DFT results

Calculations on UI2Cl (Cmcm) with r²SCAN+rVV10 yield a theoretical energy gap of 0.6 eV.